First-principles data

Na+Y co-substituted ZnO in the zinc blende structure (cation site fractions: Na 8.33%, Y 8.33%), stress-free, Zn₄₀Na₄Y₄O₄₈ SQS supercell, one configuration by r2SCAN (remark: not checked against measurements) => energy above the wurtzite phase 20.1 meV per formula unit
gas-phase abstraction Rh(EtCp)(CO)2 + H → Rh(cyclo[C(CH2CH2)CHCHCHCH])(CO)2 + H2 by PW6B95-D3(BJ)//ωB97X-D3(BJ) (remark: the same calculation in ωB97M-V missed its lab check on activation energies) => enthalpy of activation at 298 K (doublet pathway, from separated reactants) 32.3 kJ/mol
wurtzite AlN (P63mc), B on Al's site next to Li on Al's site, charge 0, spin 1, about C1 symmetry, nucleus: Al with 4 N at 1.87 to 1.91 Å, 4.73 Å from the atom with the most spin by DD-PBE0 on HSE06 geometries => ²⁷Al quadrupolar coupling constant 5.13 MHz, spin density integrated over the atom's Voronoi cell -0.003 electrons
gaseous hfac, name: the neutral radical of the hexafluoroacetylacetonato ligand by binary-encounter-Bethe (BEB) theory on G0W0 levels//ωB97X-D3(BJ) (remark: not checked against measurements) => electron-impact total ionization cross section (TICS) at 100 eV 17.3 Å², electron-impact total ionization cross section (TICS) at 200 eV 15.7 Å², electron-impact total ionization cross section (TICS) at 500 eV 10.3 Å², electron-impact total ionization cross section (TICS) at 1000 eV 6.55 Å²
tungsten on the gallium site near the interface of a-Al₂O₃ on a-InGaZnO₄, 0.6 Å into the amorphous InGaZnO4 from interface 2, at a site bonded to 5 O, Fermi level at the VBM of amorphous InGaZnO4, against bcc W and α-Ga by HSE06 (remark: one site in one model; a hybrid's energy for a metal is a doubtful reference; not checked against measurements) => formation energy for a defect charge of +1 -1.78 eV
LiNbO3-type lithium tantalate, Ag_Li defect by DD-RSH-CAM => r_min(Ag–O), charge state q = +4 1.96 Å, displacement of Ag from the lattice site in charge state +4 0.32 Å, r_min(Ag–O), charge state q = +3 1.99 Å, displacement of Ag from the lattice site in charge state +3 0.26 Å, r_min(Ag–O), charge state q = +2 2.15 Å, displacement of Ag from the lattice site in charge state +2 0.16 Å
gas-phase formation of Al(C₂H₅)(NH₂)₂ and C₂H₆ from Al(C₂H₅)₂(NH₂) and NH₃ by protonolysis by ωB97M-V//ωB97X-D3(BJ) => κ_Eckart (highest TS, 100 °C) 4.9, κ_Eckart (highest TS, 200 °C) 2.6, κ_Eckart (highest TS, 300 °C) 1.9, κ_Eckart (highest TS, 400 °C) 1.6
monoclinic IGZO (P2/m, #10), Hf_In-Zn_Ga associate, Ga and Zn ordered in rows, charge +1, spin 1/2, on the In site with 6 O at a mean 2.19 Å, about Cs symmetry, nucleus: Ga with 5 O at 1.88 to 1.99 Å, 1.94 Å from the atom with the most spin by r2SCAN on HSE06 geometries (remark: the isotropic part lacks core polarization; in a test radical the isotropic part was over 25% off the all-electron value) => Fermi contact term for ⁶⁹Ga -63.4 MHz, b(⁶⁹Ga) (axial hf term, A∥ = a + 2b) 0.98 MHz
bare NiSi (010) substrate (Pnma axes, b < a, c), Ti atom (in I2Ti; bonded to 2 I, and to 3 Si and 3 Ni of the surface) of reacted TiI4 (split into I2Ti (on Ni and Si), I (on Si) and I (on Ni)), coverage = 0.89/nm2 by RPBE ΔSCF on r2SCAN+rVV10 geometries (remark: not checked against measurements; the thin slab distorts; the surface is metastable, as it has a lower form; other products may be lower; less sure for a transition metal in a compound) => core-level Ti 2p3/2 binding-energy shift (relative to Ti bonded to 4 I in gaseous titanium tetraiodide, after adding the adsorbate-free surface's work function) -4.07 eV
InP (P63mc), wurtzite structure, in tension along [10-10], other stresses relaxed by PBEsol => true tensile stress σ at ε = 1% 0.88 GPa, true tensile stress σ at ε = 2.5% 2.20 GPa, true tensile stress σ at ε = 5% 4.34 GPa, true tensile stress σ at ε = 7.5% 6.39 GPa, true tensile stress σ at ε = 10% 8.21 GPa, true tensile stress σ at ε = 12.5% 9.71 GPa
amorphous indium gallium zinc oxide with an atomic ratio of In:Ga:Zn = 1:3:2, Zn atom (bonded to 4 O; 2.28 Å from the defect) at an O vacancy (charge 0; the missing O was bonded to 2 In and 2 Zn; nearest metals Zn at 1.4 Å, In at 1.8 Å, Zn at 2.3 Å, In at 3.1 Å and Zn at 3.2 Å) by HSE06 on r2SCAN geometries (remark: such values missed their lab check; a learned potential made the glass) => ⁶⁷Zn quadrupole coupling constant (C_Q) -30.0 MHz
antipolar o-HfO₂ (Pbca) doped with 6.25 cat.% Gd and with F on 3.12% of the anion sites, stress-free, Hf₃₀Gd₂O₆₂F₂ SQS supercell, one configuration by LDA (remark: not checked against measurements) => energy above the polar orthorhombic phase (Pca2_1) -15.8 meV per formula unit
pristine Mo(110) slab, band of the umbrella of CH3 bonded to Mo and Si (mixed with the antisymmetric deformation of CH3 bonded to Mo and Si; 2 modes per cell) at the reacting site before the step F* + SiMe3* → SiMe3F (earlier: SiMe3F dissociates at its bond to F), cell area 1.1 nm² by rev-vdW-DF2 (remark: not checked against measurements) => infrared intensity per cell for polarization perpendicular to the surface 2.2 km/mol
amorphous gallium zinc oxide with an atomic Ga:Zn ratio of 2:1, H atom (of a hydroxyl; nearest O at 0.966 and 2.51 Å; its O has Ga at 1.93 Å (which has 4 O), Ga at 2.15 Å (6 O)) at interstitial H (charge -1; as a hydroxyl; nearest metals Ga at 2.5 Å, Ga at 2.7 Å, Ga at 3.1 Å, Ga at 3.3 Å and Ga at 3.3 Å) by LAK on r2SCAN geometries (remark: such values missed their lab check, which had only other elements; a learned potential made the glass; metals trap two of the electrons; includes a lasting rearrangement of the glass) => NQCC C_Q for ²H 0.304 MHz, η (EFG) 0.05
o-hafnium oxide (Pca2₁, #29), Mg_Hf-V_O associate, charge +1, spin 1/2, on the O site with 3 Hf at a mean 2.10 Å, about C1 symmetry, nucleus: O with 4 Hf at 2.14 to 2.21 Å, 2.69 Å from the atom with the most spin by DD-PBE0 on HSE06 geometries (remark: this charge is never the stable one; the electron may be partly the host's own) => ¹⁷O Fermi contact term -3.90 MHz, ¹⁷O anisotropic HFCC A_aniso (A∥ = A_iso + 2A_aniso) -4.71 MHz, eQV_zz/h at the ¹⁷O nucleus -1.77 MHz, spin density integrated over the atom's Voronoi cell 0.024 electrons
W(CH₃)₆* → W(CH₃)₅* + CH₃* on tetragonal WSi₂(112) (Si-terminated) with 4.8 I/nm² preadsorbed, surface cell area 1.24 nm² by harmonic transition-state theory on RPBE//rev-vdW-DF2 (remark: the barrier may be too high, as the path starts above the reactants' lowest state; the surface itself rearranges; the layer rearranges into a higher form than its reference, and a lower one may exist; the path may rise further; only an estimate, as no saddle converged; may be too fast, as any rise to the separated fragments isn't counted) => decadic logarithm of the reactive sticking coefficient at 300 °C in the absence of blocking by the layer -24.0
amorphous SiO2 with one OH group to six Si (modelled as Si36O75H6), reaction Si-OH + H2S → Si-SH + H2O of one molecule with one Si-OH bond, at one 1.61 Å bond picked as typical, with the attacked Si bonded to 4 O, and the leaving O to 1 H and 1 Si at an angle of 117° to the bond by r2SCAN on r2SCAN+rVV10 geometries (remark: the same calculation in r2SCAN+rVV10 missed its lab check on reaction energies; the glass is a bond-switching model) => energy of reaction (referenced to the free gas and pristine glass, with the byproduct desorbed to the gas phase, negative when favorable) 0.92 eV
α-Al2O3 (R-3c), Ca on Al's site next to a vacancy of O, charge 0, spin 1/2, about C1 symmetry, nucleus: O with 4 Al at 1.85 to 1.98 Å, 1.96 Å from the atom with the most spin by r2SCAN on HSE06 geometries (remark: in a test radical the isotropic part was over 25% off the all-electron value) => ¹⁷O Fermi contact term -50.9 MHz, ¹⁷O anisotropic HFCC A_aniso (A∥ = A_iso + 2A_aniso) -7.40 MHz
the reaction ScI* + H* → Sc* + HI* on Sc/Si-terminated ScSi(010) (axes c < a < b) by harmonic transition-state theory on rev-vdW-DF2 (remark: this method missed its lab check on barriers; the saddle is mainly another motion than the bond's breaking) => log10 of the reverse rate coefficient in s⁻¹ per surface site at 300 °C, for unit coverages of the reacting species 12.9
hexafluorobutadiene adsorbed on bare MgO(100), adsorbed without dissociation, 0.71/nm² by RPBE-D3//r2SCAN+rVV10 (remark: not checked against measurements; at best metastable, as a reacted form is lower in r2SCAN+rVV10) => E_slab+ads − E_slab − E_ads,free -0.53 eV
Ge(100)-(2×1), with one Cl on each dimer atom, etch step (*Ge)2GeCl2 + H2O(g) → (*Ge)GeCl2(OH) + *GeH (H2O breaking the Ge-Ge back bond; once the site has reacted with 1 Cl2), 1.28 nm² cell by HSE06-D3(BJ)//r2SCAN+rVV10 (remark: r2SCAN+rVV10 missed its lab check on barriers; a higher saddle may lie on the way; includes the strain of a crowded layer; the saddle covers only a later part of the step; the saddle covers only part of the step) => Ea,rev 0.71 eV
the reaction CH3CH2I* → CH2CH2I* + H* on Ru(0001) precovered with 2.9 PF3 per nm², 1.02 nm² cell by RPBE//rev-vdW-DF2 (remark: an adsorbed state may be short-lived) => reverse activation energy relative to the separately adsorbed products 0.75 eV
pristine TiC(100), ordered monolayer of the phosphonic acid C6H7O3P (R-PO(OH)2 → RPO3H* + ½ H2, R = phenyl), areal density 3.06 nm⁻², 2-molecule supercell by BEEF-vdW on rev-vdW-DF2 geometries (remark: not checked against measurements) => grafting energy per molecule from the vapour onto the ungrafted surface (favourable when negative) -1.58 eV, work function of the bare surface 4.65 eV
m-zirconia, Mo_Zr defect, charge 0, spin 1, about C1 symmetry, nucleus: Mo with 7 O at 2.02 to 2.21 Å, part of the defect and with the most spin by HSE06 (remark: transition-metal guests' couplings missed their lab check; the orbital term is left out, and may be large) => ⁹⁵Mo Fermi contact coupling 91.5 MHz, molybdenum-95 axial hyperfine coupling b (A∥ = a + 2b) -9.35 MHz